[optB88-vdW//rev-vdW-DF2] RuH2(PF3)(ads) → RuH2(ads) + PF3(ads) on Ru(0001) (remark: the same calculation in rev-vdW-DF2 missed its lab check; an earlier saddle may be higher): activation energy from the adsorbed reactant = 0.12 eV
[rev-vdW-DF2] reaction Mo((CH3)3CN)2(N(CH3)2)2* → Mo((CH3)3CN)(N(CH3)2)2* + (CH3)3CN* on Mo(110) precovered with 9.1 O per nm², slab cell with a surface area of 1.75 nm² (remark: this method missed its lab check on clean surfaces' barriers; the layer rearranges into a higher form than its reference, and a lower one may exist): activation energy from the adsorbed reactant = 0.41 eV
[RPBE//rev-vdW-DF2] loss of the CH3NC(CH3)NCH2 ligand from Rh(CH3NC(CH3)NCH2)* to the Rh(111) surface, leaving Rh*: activation energy from the adsorbed reactant = 0.26 eV